MoP (#187), freestanding (0001) thin film (t = 0.8 nm), ordered array of 5.5 hydrogen adatoms per nm² on the upper face of 5 atomic layers ending in molybdenum on both sides
functional: RPBE on rescaled r2SCAN geometries
remark: functionals differ widely on its moments
electronic density of states D(EF) per atom of the conducting material: 1.47 states/(eV atom)

alpha-Al2O3 (R-3c), interstitial Rh, net spin 1 μB at charge 0 and 0 μB at charge -1
functional: r2SCAN meta-GGA
remark: such energies were too low in their lab check
vertical photoluminescence energy for electron capture at charge 0: 0.32 eV
vertical photoionisation energy for electron release from charge state -1: 4.12 eV
photon energy of vertical emission on hole capture at charge -1, if radiative: 3.03 eV
vertical excitation energy from the VBM to the defect level, initial charge state 0: 6.83 eV

SiO₂ (amorphous, Si-CH₃ coverage 4.1 nm⁻²), F atom (in BF2; bonded to B; one of 2 alike) of reacted BF3 (split into CH3BF2 (with CH3 from the slab, with no bond to the surface) and F (on Si)), areal coverage of 0.69 per square nanometer
functional: r2SCAN on r2SCAN+rVV10 geometries
remark: one small patch, and a learned potential made the glass; other products may be lower
Bader atomic charge q(F) in the electronic ground state: -0.84 e
q_Bader(F) with the core hole (hole charge included): -0.01 e
number of electrons gained by the adsorbate on core-hole formation from Bader analysis, which overestimates the charge transfer: 0.24

aqueous Ge-H hydrolysis of the SiGe model cluster GeH(SiH₃)(OH)-H by H2O, microsolvated by 3 additional waters, in pure water, direct adduct-free channel
functional: ωB97M-V/C-PCM//B3LYP-D4
remark: this method missed its lab check; ωB97M-V's barriers for Ge and SiGe are far above those from measured etch rates
Gibbs free energy of activation ΔG‡ at 25 °C for the greatest climb from the reactants or any previously reached minimum: 170.7 kJ mol⁻¹
base-10 logarithm of the per-bond Eyring rate (s⁻¹) in neat water at 25 °C: -17.1

Si-Si scission by F⁻(aq) (Si model cluster: Si(SiH₃)(OH)F-SiH₃), with 3 extra explicit water molecules and 1 M etchant, via an associative route
functional: r2SCAN-D4/SMD//B3LYP-D4
remark: this method missed its lab check
ΔG of the reactant complex vs. separated reactants (25 °C): 10.4 kJ mol⁻¹
ΔG(INT1, adduct) at 25 °C relative to separated reactants: 1.8 kJ mol⁻¹
Gibbs free energy of TS2 (Si–Si bond cleavage) relative to the separated reactants at 25 °C: 40.3 kJ mol⁻¹
G(INT2) − G(separated reactants) at 25 °C (bond broken, new group on the center): 26.5 kJ mol⁻¹
free energy at 25 °C of the third activated complex (2 hydrogen transfers) with the separated reactants taken as zero: 27.5 kJ mol⁻¹
G(product complex) − G(separated reactants) at 25 °C: -107.1 kJ mol⁻¹

zinc- and niobium-codoped wurtzite GaN, with 25% and 12.5% of cation sites occupied, respectively, zero stress, single Ga₃₀Zn₁₂Nb₆N₄₈ SQS, homogeneous polarization switching via the nonpolar h-BN-like phase
functional: r2SCAN+rVV10
V‡ per cation site: 22.93 Å³
c/a ratio at the transition state: 1.402
calculated energy gap (at the transition state): 1.3 eV

monoclinic HfO2 (P21/c), Ti on Hf's site, net spin 1 μB at charge -1 and 2 μB at charge -2
functional: r2SCAN meta-GGA
remark: the host also self-traps holes; such values missed their lab check
emission linewidth at 0 K for hole capture by the -2 charge state: 0.51 eV

the gas-phase dissociative ionization e⁻ + W(CO)4(NCMe) → W(CO)3(NCMe) + CO⁺ + 2 e⁻, NCMe: acetonitrile
functional: r2SCAN-D4//ωB97X-D3(BJ)
remark: not checked against measurements
thermodynamic energy threshold E_thr at 0 K: 15.85 eV

one Ni atom on free-standing monolayer h-BN with a Stone-Wales defect, at the transition state for passing through
functional: r2SCAN+rVV10
remark: the atom heals the defect
atom height above the monolayer mid-plane: 1.29 Å
q_Bader(Ni): 0.25 e
Hirshfeld-partitioned spin magnetization on Ni: 0.00 μB
total spin magnetic moment: 0 μB
closest Ni–B distance: 1.82 Å
closest Ni–N distance: 1.87 Å

amorphous Ga-Zn oxide (Ga:Zn = 1:5), nearest metal to an H on metal at interstitial H (charge -1)
functional: r2SCAN meta-GGA
remark: such values missed their lab check; a learned potential made the glass; some sites include a lasting rearrangement of the glass; most sites probably have a lower form
mean absolute ⁶⁷Zn quadrupolar coupling constant C_Q over 7 sites where that atom is Zn: 20.3 MHz
7-site minimum of the magnitude of C_Q = eQV_zz/h for Zn-67 where the atom in question is Zn: 10.1 MHz
greatest magnitude of C_Q = e²qQ/h for ⁶⁷Zn among 7 sites where the species is Zn: 34.0 MHz
1σ scatter of absolute ⁶⁷Zn C_Q values over 7 sites occupied by Zn: 7.5 MHz

the gas-phase dissociative electron attachment e⁻ + FeBr2(CO)2 → FeBr2(CO)⁻ + CO
functional: B2GP-PLYP-D3(BJ)//ωB97X-D3(BJ)
remark: not checked against measurements; spin-contaminated
thermodynamic energy threshold E_thr at 0 K: -2.17 eV

Ru(PhEt)(chd) adsorbed on Ru(0001) precovered with 0.6 PhEt per nm², 1.59 nm² cell, PhEt: ethylbenzene, chd: 1,3-cyclohexadiene
functional: RPBE//rev-vdW-DF2
remark: the same calculation in rev-vdW-DF2 missed its lab check on clean surfaces
ΔE_ads (negative for stable adsorption): 0.81 eV
change in adsorption energy relative to the clean surface (positive = weaker binding): 0.41 eV

MIM structure with a monoclinic HfO₂(010) dielectric and TiN(001) electrodes, O atom (bonded to 3 Hf at 2.04 to 2.16 Å; 3.1 Å from the defect's centre; 4.4 Å into the monoclinic HfO2(010) from the electrode's outer plane) at N on O's site (2.1 Å into the monoclinic HfO2(010) from the electrode's outer plane) in a stack
functional: r2SCAN ΔSCF
remark: atoms' shifts narrowly missed their lab check; one small model of the interface; the stack has a lower, rebuilt form; includes a wider rearrangement of the stack; atoms move off their sites; the shift's zero is unsure by a few tenths of an eV
ΔBE(O 1s) vs. the defect-free m-HfO₂(010) mean at 3–5.5 Å from the metal: 0.76 eV

gaseous Te(SMe)2, name: bis(methanethiolato)tellurium
functional: ωB97X-D3(BJ)
centre-to-ligand Te–S distance: 2.348 Å
bond angle ∠(S–Te–S): 99 degrees

amorphous indium-gallium oxide (1:5 In:Ga), O atom (bonded to 1 In and 3 Ga at 1.91 to 2.33 Å), defect-free quenched configuration #1
functional: r2SCAN with semicore states
remark: such values missed their lab check; a learned potential made the glass
¹⁷O quadrupolar coupling constant C_Q: -2.00 MHz

polar o-phase of Hf₀.₅Zr₀.₅O₂ (Pca2₁), polar-phase (111) in-plane lattice, ε∥ = +3%, this phase in its lowest-energy epitaxial orientation, single quasirandom Hf₁₆Zr₁₆O₆₄ supercell
functional: r2SCAN+rVV10
effective coordination number of Hf: 6.6
average bond length lav of Hf: 2.143 Å
effective coordination number of Zr: 6.5
average bond length lav of Zr: 2.153 Å
effective coordination number of O: 3.3
average bond length lav of O: 2.149 Å

Mo (Im-3m), Re migration by the vacancy mechanism, path: the lowest for long-range travel, on Mo's site, paired with a vacancy of Mo
functional: DFT (PBEsol)
remark: a rival form or path lies close; this method missed its lab check
minimum eigenvalue of ΔPij = Pij(saddle) − ⟨Pij(ground state)⟩, averaged over orientations, P being the elastic dipole tensor (positive for expansion): -3.0 eV
middle eigenvalue of ΔP = P_saddle − ⟨P_ground state⟩, with ⟨ ⟩ the average over orientations (positive for lattice expansion): 1.2 eV
highest principal value of the activation elastic dipole tensor (saddle point minus orientation-averaged ground state, positive for expansion): 1.2 eV

gas-phase electron-impact dissociative ionization COCl₂ + e⁻ → Cl⁺ + ClCO + 2e⁻
functional: B2GP-PLYP-D3(BJ)//ωB97X-D3(BJ)
remark: not checked against measurements
thermodynamic energy threshold E_thr at 0 K: 16.06 eV

SO2 adsorbed on bare cubic TaN(100), distorted, coverage 0.65 per nm², intact
functional: vdW-DF2
remark: distant slab atoms move, so it may depend on the cell's size; the thin slab distorts; the surface is metastable, as it has a lower form
d_min(O_ads-Ta_surf): 2.11 Å

perovskite polymorph of NdInO₃, equilibrium Pnma lattice, pseudocubic a, b, c from shortest to longest, single domain under constant strain at 0 K
functional: r2SCAN+rVV10 with PBEsol's Born charges and ε∞
lowest principal static dielectric constant: 18.1
middle eigenvalue of the static dielectric tensor: 21.0
largest principal static dielectric constant: 23.6

the fcc Cu(111) / about 5 Å of melt-quenched TaN / fcc Cu(111) junction, the lowest in energy of 3 small samples, listed from the bottom up, close-packed rows parallel, the two leads aligned
functional: r2SCAN meta-GGA
remark: this method missed its lab check; a learned potential made the glass; the film has reacted with the leads
rigid W_sep at the weakest rigid cut: 2.69 J/m2
work of separation after relaxation at the weakest rigid cleavage plane: 1.68 J/m2
rigid-cut work of separation, lower Cu/TaN: 3.32 J/m2
rigid work of separation between the TaN and the upper Cu: 2.69 J/m2

aqueous cleavage of the Sn-O bond of Sn(OH)3-OGa(OH)2(H2O) (a cluster model of an oxide of In, Ga, Zn or Sn, such as IGZO or ITO) by OH⁻, hydrolysis reaction, 3 additional explicit waters, etchant concentration 1 mol/L
functional: ωB97M-V/C-PCM//B3LYP-D4
remark: this method missed its lab check; includes the metal's uptake of water; the metal may hold too few waters; forms with a further bridge, which can be much lower, were left out
ΔG of the reactant complex vs. separated reactants (25 °C): -141.4 kJ mol⁻¹
ΔGTS relative to the free reactants for Sn–O bond scission at 25 °C: -94.4 kJ mol⁻¹
G(product complex) − G(separated reactants) at 25 °C: -118.6 kJ mol⁻¹

amorphous organosilicate dielectric (SiCOH) containing one -CH3 group per silicon atom (simulated as Si₂₂C₂₂O₃₃H₆₆), reaction Si-CH3 + HF → Si-F + CH4 of one molecule with one Si-CH3 bond, pre-reactive complex, one typical scissile bond (1.84 Å), attack at Si bearing 3 O and 1 C, leaving-group C attached to 3 H and 1 Si at 110°, 111° and 112° to the scissile bond
functional: r2SCAN+rVV10
remark: the glass is a bond-switching model
Si(attacked)–C(leaving) distance: 1.84 Å
separation between the Si under attack and the incoming molecule's F: 4.05 Å
distance between the attacking molecule's fluorine and the transferring hydrogen: 0.96 Å
d(C_leaving–H_transferred): 4.55 Å

cluster of 4 Ir atoms on a WS₂ monolayer, before reaction with the surface
functional: HSE06+D3(BJ)//r2SCAN+rVV10
remark: the same calculation in r2SCAN+rVV10 missed its lab check
energy of the heaped or upright form less the flat-lying form: -0.67 eV